Simulation summary

When Ti4ZnSiC2 in P-6m2 is calculated with vdW-DF-C09 (remark: doubtful: it includes the strain energy of another functional's geometry), the energy of formation is -0.79 eV per atom.